Computed values

With ωB97M-V//r²SCAN+rVV10, we obtain for the etch step (*Si)GeH2F → *SiH + GeHF(g) (GeHF leaving) on Si(111), with one H on each top Si atom (1.15 nm² cell) (remark: r2SCAN+rVV10 missed its lab check on desorption; other bonds change too) a net reaction energy after product desorption of 1.41 eV.

With r²SCAN+rVV10//rev-vdW-DF2, we obtain for CH3CH(CH2)OH(a) → CH3CH(CH)OH(a) + H(a) on the Rh(111) facet (remark: not checked against measurements; the slab's lower magnetic state isn't used) a reaction energy E_rxn, non-interacting separate adsorbates of -0.28 eV.

With rev-vdW-DF2 on r²SCAN+rVV10 geometries, we obtain for the reaction Si-H + NH3 → Si-NH2 + H2 of one molecule with one Si-H bond in hydrogenated amorphous SiCN with 39 atomic percent hydrogen (simulated as Si36N22C28H54) (at one Si–H bond of length 1.49 Å chosen for a low saddle-point energy, with nearest neighbours 1 H, 1 N and 2 C for the attacked atom and 1 Si for the leaving atom) (remark: the same calculation in r2SCAN+rVV10 missed its lab check on reaction energies; the glass is a bond-switching model) a reaction energy ΔE (from the isolated molecule and bare glass, byproduct released as gas, negative if favorable) of -0.59 eV.

Calculations on IrCl* -> Ir* + Cl* on IrAl(110) terminated by both Al and Ir with RPBE//rev-vdW-DF2 (remark: this method puts whole depositions too far uphill) yield a reaction energy E_rxn, non-interacting separate adsorbates of 0.74 eV.